Computed values

The reaction RuCpEt(CO)2 → Ru(C5H5)Et(CO)* + CO (RuCpEt(CO)2 = dicarbonyl(cyclopentadienyl)(ethyl)ruthenium) at a full inhibitor layer of acetic acid (bound by AcOH + NH2* → C2H3O2* + NH3; 4.3 per nm²) on a-Si$_3$N$_4$ surface bearing 4.3 NH$_2$ groups and 4.3 NH groups per nm² (lateral cell area: 1.16 nm²) was studied in optB88-vdW//r2SCAN+rVV10 (remark: not checked against measurements; its edge-sharing tetrahedra may be unusually reactive; one patch of a glass that a learned potential made; the slab has a lower form), where its adsorbed-product state energy with respect to the isolated reactants equals 2.03 eV and its reaction energy from the separated reactants to the separated products equals 2.08 eV.

Within LDA, Pca2₁ HfO$_2$ with 6.25% Al on cation sites, compensated by vacancies on 1.56% of O sites (film orientation (001), -2% biaxial strain, single quasi-random Hf$_{30}$Al$_2$O$_{63}$ supercell, lowest unconstrained path located for switching 32 formula units) (remark: not checked against measurements; the path passes a structure below both polar states) is found to have an energy barrier to polarisation reversal, ΔE$_b$ of 36.0 meV per formula unit.

Within r2SCAN+rVV10, (Sc, Ta) co-doped monoclinic Hf$_{0.5}$Zr$_{0.5}$O$_2$ (P21/c) with 3.12% Sc and 3.12% Ta on the cation sites (unstressed, disorder represented by a single Hf$_{15}$Zr$_{15}$ScTaO$_{64}$ quasirandom cell) is found to have a CN_eff(Sc) of 6.6, an average length of bonds to Sc of 2.153 Å, a CN_eff(Hf) of 6.7, an average length of bonds to Hf of 2.127 Å, a CN_eff(Zr) of 6.7 and an average length of bonds to Zr of 2.138 Å.

the reaction Ru(acac)* + O* → Ru(CH3C(O)CHC(CH2)O)* + OH* on Ru(10-11) (acac: acetylacetonate) was studied in harmonic transition-state theory on RPBE//rev-vdW-DF2 (remark: the barrier may be too low, as DFT didn't follow the whole path), where its common logarithm of the rate constant of the back reaction in s⁻¹ per site, at 300 °C and unit coverages equals 5.4.

A Ge-on-Si substitution in alpha-quartz O$_2$Si (P3$_2$21) (charge -1, spin 1/2, about C1 symmetry, nucleus: Si with 4 O at 1.58 to 1.63 Å, 3.22 Å from the atom with the most spin) was studied in r2SCAN on HSE06 geometries (remark: a lower, rearranged state exists), where its spin density integrated over the atom's Voronoi cell equals 0.005 electrons.

the reaction CH3CHCH* → CH2CHCH* + H* on Al/Co-terminated CoAl(110) was studied in rev-vdW-DF2, where its stretched C-H bond length in the TS geometry (bond breaking) equals 1.34 Å, its absolute value of the transition-state imaginary frequency, frozen slab equals 408 cm^-1, its net atomic Bader charges summed over the adsorbate in the transition state equals -0.85 e and its ZPE(TS) − ZPE(reactant state) equals -0.14 eV.

Within PBEsol, interstitial H at the 1/2⟨110⟩ edge dislocation in Al (Fm-3m) (Burgers vector 1/2⟨110⟩, line along ⟨112⟩, glide plane (111), one defect per 9.8 Å of line) is found to have a shortest interatomic distance to H in the bulk crystal of 1.87 Å and a Löwdin partial charge of H in bulk material of -0.10 e.

Within HSE06, H in an interstitial position adjacent to a C-on-O substitution in bixbyite In$_2$O$_3$ (ground-state structure at each charge state q) (remark: a charge isn't stable at this strain; not checked against measurements) is found to have a change in defect formation energy at +2% biaxial strain in the (001) plane, most favorable orientation, charge state -1, Fermi level at the VBM of -252 meV.

An O atom (bonded to 1 In, 1 Ga and 1 Zn at 1.87 to 2.06 Å) in amorphous InGaZnO$_4$ generated with a cooling rate of 3 K/ps (quenched, defect-free, sample ID 3) was studied in r2SCAN (remark: such values missed their lab check; a learned potential made the glass), where its ¹⁷O quadrupolar coupling constant C_Q equals 4.35 MHz and its EFG tensor asymmetry equals 0.41.

The reaction MoOF5* + H2 → MoHOF4* + HF on amorphous HfO2 with 6.7 OH per nm², carrying the product of MoF6 → MoF5* + F* (with one of the surface's O pulled off it and onto the Mo in the product's settled form) (1.19 nm² cell) was studied in r2SCAN+rVV10 (remark: not checked against measurements; one patch of a glass that a learned potential made; the precursor's own reaction is doubtful), where its adsorbed-product state energy with respect to the isolated reactants equals 0.82 eV, its reaction energy from the separated reactants to the separated products equals 1.54 eV, its reaction energy from the separated reactants to the separated products, with the surface annealed equals 1.31 eV and its by-product desorption energy equals 0.72 eV.

An O atom (neighbours In at 2.05 Å (which has 3 O), In at 2.08 Å (5 O), In at 2.22 Å (6 O); 3.63 Å from the defect) at an O vacancy (charge +1; the missing O was bonded to 2 In and 2 Zn; nearest metals In at 2.0 Å, Zn at 2.1 Å, In at 2.2 Å, Zn at 2.6 Å and Ga at 3.6 Å) in amorphous In-Ga-Zn-O (In:Ga:Zn = 5:1:6) was studied in HSE06 on r2SCAN geometries (remark: not checked against measurements; a learned potential made the glass; this form is never the stable one in HSE06), where its isotropic hyperfine interaction constant of the ¹⁷O nucleus equals -34.0 MHz, its principal ¹⁷O hyperfine coupling constant of smallest magnitude equals -21.4 MHz, its ¹⁷O hyperfine principal value (intermediate in magnitude) equals -22.0 MHz and its ¹⁷O hyperfine coupling A$_{zz}$ (largest-magnitude principal value) equals -58.7 MHz.

the aqueous half-reaction [Cu(C6H5O7)(H2O)3]⁻ + e⁻ ⇌ [Cu(C6H5O7)(H2O)]²⁻ + 2 H2O (ligand, in any protonation state: citrate) was studied in ωB97M-V/SMD//B3LYP-D4 with 12 explicit outer waters (remark: the method's mean absolute error on like measurements is 0.19 V), where its standard potential E° vs. SHE equals -0.32 V.

Within r2SCAN-D4//ωB97X-D3(BJ), the gas-phase dissociative electron attachment e⁻ + Sr(allyl)2 → Sr(allyl) + allyl⁻ (remark: not checked against measurements) is found to have a thermodynamic energy threshold E$_{thr}$ at 0 K of 1.94 eV.

an isolated pair of neutral Ni and I atoms (lowest electronic state found, relative to the separate atoms) was studied in scalar-relativistic PBE0 (remark: not checked against measurements), where its pair potential V(r) at r = 0.7 Å equals 687.2 eV, its pair potential V(r) at r = 0.8 Å equals 420.5 eV, its pair potential V(r) at r = 0.9 Å equals 257.0 eV, its pair potential V(r) at r = 1 Å equals 155.9 eV, its pair potential V(r) at r = 1.1 Å equals 95.96 eV and its pair potential V(r) at r = 1.2 Å equals 60.23 eV.

Sb-doped tetragonal (P42/nmc) ZrO$_2$ with Sb on 18.8% of cation sites and compensating vacancies on 4.69% of O sites (unstressed, disorder represented by a single Zr$_{26}$Sb$_6$O$_{61}$ quasirandom cell) was studied in PBEsol (remark: the same calculation in r2SCAN+rVV10 missed its lab check; the tetragonal cell is distorted, and is tetragonal only on average), where its energy above the polar orthorhombic phase (Pca2_1) equals -28.1 meV per formula unit.

a superlattice built from repeated rutile TiO$_2$/SiO$_2$ (100) bilayers (2 and 1 cation planes in turn, stress-free, space group Pnnm) was studied in PBEsol (remark: not checked against measurements), where its lowest optical phonon frequency ω(Γ) for the 36-atom cell with no LO-TO correction equals 96 cm^-1 and its highest Γ-point optical phonon frequency (36-atom cell, without LO-TO splitting) equals 885 cm^-1.

SF$_6$ on bare C54-phase TiSi$_2$(001) (coverage 0.64 per nm², reacted: split into SF3 (on Si) and 3 × F (on Ti), 3 S-F bonds opened) was studied in optB88-vdW (remark: not checked against measurements; the thin slab distorts; the surface is metastable, as it has a lower form), where its reactive adsorption energy from the gas (negative if exothermic) equals -7.42 eV.

Within r2SCAN, F-43m SiGe containing 7.3×10²⁰ cm⁻³ of Ga_Si defects (3.12% of Si sites) (ordered alloy supercell, periodic charge-neutral doping, pristine r2SCAN lattice constants, SOC not included) (remark: not checked against measurements) is found to have an energy of the L-point electron valley measured from the conduction-band edge, without doping of 0.421 eV and a Δ(E$_L$ − E$_c$) of the L conduction valley on doping of 0.008 eV.

Within harmonic transition-state theory on RPBE//rev-vdW-DF2, the reaction I2* → 2 I* on Al/Ir-terminated IrAl(110) (remark: no saddle, as the path falls straight to the products; a reactant or product has no intact minimum) is found to have a common logarithm of the rate constant of the back reaction in s⁻¹ per site, at 300 °C and unit coverages of -5.7.

Within LAK on r2SCAN geometries, an O atom (bonded to 1 In, 1 Ga and 1 Zn at 1.84 to 2.10 Å) in amorphous In-Ga-Zn-O (In:Ga:Zn = 3:1:2) (quenched, defect-free, sample ID 4) (remark: such values missed their lab check; a learned potential made the glass) is found to have a ¹⁷O quadrupolar coupling constant C_Q of 5.53 MHz.

Within LAK + defect scattering theory, chlorine displaced off-center from the aluminum lattice site in Pt$_{2}$Al$_{3}$ (P-3m1) (2d Wyckoff site of Al) (remark: not checked against measurements) is found to have an isotropic average of the dilute-limit defect resistivity per at.% of 35.3 μΩ cm per at.%.

adsorbed CCHCHCHC on Al-terminated Al$_3$Ta(110) was studied in rev-vdW-DF2, where its shortest C–Al bond length between adsorbate and surface equals 1.96 Å, its shortest C–Ta bond length between adsorbate and surface equals 2.24 Å, its longest C-C bond length in the adsorbate equals 1.41 Å and its longest intra-adsorbate C-H bond length equals 1.10 Å.

Within harmonic transition-state theory on rev-vdW-DF2, the surface reaction TiBr$_2$(ads) + H(ads) → TiBr(ads) + HBr(ads) on Si-terminated TiSi(210) (lattice parameters b < c < a) (remark: this method missed its lab check on barriers; the saddle is mainly another motion than the bond's breaking) is found to have a common logarithm of the rate constant of the forward reaction in s⁻¹ per site, at 200 °C and unit coverages of -13.1, a common logarithm of the rate constant of the forward reaction in s⁻¹ per site, at 300 °C and unit coverages of -8.2, a common logarithm of the rate constant of the forward reaction in s⁻¹ per site, at 400 °C and unit coverages of -4.8 and a common logarithm of the rate constant of the back reaction in s⁻¹ per site, at 300 °C and unit coverages of 11.2.

RuO4 adsorbed on a full inhibitor layer of ethanol (bound by EtOH → C2H5O* + ½ H2; 4.7 per nm²) on bare Cu(111) (1.48 nm² cell) was studied in r2SCAN+rVV10 (remark: not checked against measurements; the inhibitors move aside, over an unknown barrier), where its adsorption energy for molecular (undissociated) adsorption, negative if favorable equals -3.35 eV.